Computed values

α-cristobalite SiO₂(101) slab with single (Q3) silanols at a coverage of 4.9 nm⁻², C atom (in C10H10O3Sc; bonded to H and 2 C; C-C 1.35 to 1.47 Å) of the adsorbed product of the step O-Sc(C5H5)2* + O3 → O-Sc(C5H5)(C5H5O3)* (earlier: ScCp3 binds at O-H and loses Cp as CpH), adsorbed at an areal density of 0.61/nm² by r2SCAN ΔSCF on r2SCAN+rVV10 geometries (remark: not checked against measurements; the product may have lower forms) -> core-level C 1s binding-energy shift (relative to C bonded to H, 2 C and Sc in gaseous ScCp3) 0.28 eV, initial-state part of the C 1s shift (relative to C bonded to H, 2 C and Sc in gaseous ScCp3) 0.57 eV, final-state (screening) part of the C 1s shift (relative to C bonded to H, 2 C and Sc in gaseous ScCp3) -0.29 eV